Computed values

| crystal | space group | system | theory | E_rel (reference: P-4m2 ordering, 17% unlike pairs) [meV per atom] |
|---|---|---|---|---|
| Ga2BiSb | P-4m2 | P-4m2 ordered phase, 67% dissimilar pairs | PET-MAD-S 1.6 (machine-learned potential) | 3.615 |